orthorhombic CaLaAgSeTe2 [Cmcm] by PET-OMat-S (machine-learned potential) -> bulk modulus K 41 GPa
orthorhombic iron digermanide [Fmmm] by HSE06 -> net spin moment 0.00 Bohr magnetons per atom
trigonal CsHgInF6 [P312] by HSE06+BSE -> ground-state direct-exciton binding energy 2.408 eV, E_X (lowest bright state) 3.557 eV, refractive index at 589 nm including excitonic effects 1.554
monoclinic CuAgGa2Br8 [C2], 4.5 GPa by B3PW91 -> calculated band-gap energy 3.73 eV